crystal & symmetry & system & method & clamped-ion permittivity ε$_∞$ used for AMSET transport calculations \\
\hline
rhombohedral SrBi$_2$Se$_4$ & R$\bar{3}$m, rhombohedral & - & perturbation theory (r2SCAN) & 10.3 \\
monoclinic CuCdAlTe$_3$ & Cm, monoclinic & - & perturbation theory (r2SCAN) & 8.4 \\
tetradymite-type Sb2Te2S & R-3m & temperature: 600, bands: hse06, carriers: holes, doping: 19 & perturbation theory (r2SCAN) & 21.1 \\
Sb2OSe2 & C2/m & - & perturbation theory (r2SCAN) & 10.0 \\